First-principles data

Crystal & Space group & Case & Method & Remark & Electron effective mass [m_0] \\
\hline
C2H2N2S & Pnma & - & r2SCAN-L & - & 1.91 \\
C16H11BrO & P2_1/c & under 2 GPa & r2SCAN+D3(BJ) & doubtful & 5.93 \\
C4H4Cl2 & P-1 & under 4.5 GPa & rSCAN & - & 0.84 \\
B2CSe & I-42d & - & AM05 & - & 0.32 \\
Al2SeSCl2 & Pm & +2.4% uniaxial strain along [010], other dimensions held & MN12-SX & - & 0.40 \\
K2O4PTl & Imm2 & +1.5% (001) biaxial strain, out-of-plane dimension fixed & GGA-PBEsol & doubtful & 0.94 \\
MoRb4S4 & P-43m & +2.4% [110]/[001] shear strain & GGA-PBEsol & doubtful: the gap is so narrow that the bands may be inverted & 0.93 \\
F6InTl & R-3 & lattice parameters set to InRhF6 values & DFT-LDA & - & 0.42 \\
Ga3AlNP3 & Pmm2 & - & r2SCAN meta-GGA & doubtful & 0.16 \\
Pb2Cd4Se3Te3 & Cm & at 3 GPa & GGA-PBEsol & - & 0.45 \\
C2H5N3O3 & Cc & at 3 GPa & r2SCAN+rVV10 & doubtful & 2.27 \\
Hg2Mg2Te5Zn & I-4m2 & - & OFR2 & - & 0.09 \\